{"formula": "yttrium oxybromide", "sg": "P4/nmm, No. 129", "xc": "HSE", "calculated smallest direct band-gap energy E_g,dir [eV]": 5.64}
{"formula": "KZnP", "sg": "P63/mmc", "xc": "HSE", "calculated smallest direct band-gap energy E_g,dir [eV]": 1.67}
{"formula": "wurtzite GaP", "sg": "P63mc", "xc": "DD-r2SCANH with spin-orbit coupling", "lowest direct band-to-band transition energy minus band gap in DD-r2SCANH [eV]": 0.02}
{"formula": "HoScCF2", "sg": "P3m1, No. 156", "xc": "HSE", "remark": "4f levels left out", "calculated smallest direct band-gap energy E_g,dir [eV]": 2.31}